According to r2SCAN molecular dynamics, the recoil ejection of AlF from the surface of initially adsorbate-free Al(110) slab with F added at an areal density of 2.2 nm⁻² (AlF group with 7 Al–Al bonds to the solid and its Al at 1.67 Å below the outermost atom, launched as a whole with 2.483 eV along the outward normal, 0.90 nm² surface cell, T = 0 K, single trajectory) has an atomic-sphere magnetic moment of the AlF group at t = 16.58 fs of 0.00 μB, an atomic-sphere magnetic moment of the AlF group at t = 35.56 fs of 0.00 μB, an atomic-sphere magnetic moment of the AlF group at t = 58.45 fs of 0.00 μB, an atomic-sphere magnetic moment of the AlF group at t = 84.6 fs of 0.00 μB, an atomic-sphere magnetic moment of the AlF group at t = 120.56 fs of 0.00 μB and an atomic-sphere magnetic moment of the AlF group at t = 166.33 fs of 0.00 μB.